First-principles data

Compound & Symmetry & System & Theory & Remark & Calculated band gap [eV] \\
\hline
Ca6S5 & C2/m, #12 & (010) surface, slab thickness = 6.0 Å & WC & - & 0.90 \\
Pd2Sr3Ge4 & - & film, in (110) orientation,, slab thickness of about 8 Å, indexed in the ordered cell, Pd atoms nearest the surface replaced with Ni & DFT-r2SCAN & - & 0.00 \\
La3CSb & P63/mmc, #194 & - & HISS & - & 0.00 \\
Ag6Y2Ca & P6/mmm, #191 & - & DFT-r2SCAN & - & 0.00 \\
In3KCs & I4/mmm, #139 & - & HLE17 & - & 0.00 \\
TaOsSb & - & (110) film, about 13 Å thick (on the ordered crystal's own axes) & HISS+SOC & - & 0.31 \\
Ti5MoCu2 & I4/mmm & (100) surface, 6.7 Å film & DFT-HSE06 & - & 0.00 \\
SnZnKCs & Ama2, #40 & (010) surface, slab thickness = 12.3 Å & HSE03+SOC & doubtful: the gap is so narrow that the bands may be crossed or inverted & 0.03 \\
GaEu & C2/m, #12 & (001) surface, slab thickness = 5.2 Å & DFT-HSE06 & - & 0.00 \\
Nb3Al2C & P4132 & - & DFT-HSE06 & - & 0.00 \\
FeW2B2 & P4/mbm, #127 & - & DFT (LDA) & - & 0.00 \\
AgAuLiPO4 & I-4 & - & DFT-HSE06 & - & 1.74 \\
Zr2SeS & Pc, #7 & - & DFT-r2SCAN & doubtful: the gap is so narrow that the bands may be crossed or inverted & 0.08 \\
FeCr2Se4 & C2/m & (010) surface, 9.0 Å film & HSE12 & - & 0.85 \\
Ti2RhSi2 & P4/mbm & - & DFT-r2SCAN & - & 0.00 \\
Y5AuTe4 & - & (001) film, about 9 Å thick (on the ordered crystal's own axes), with Sc for the outermost Y & DFT-PBEsol & - & 0.00 \\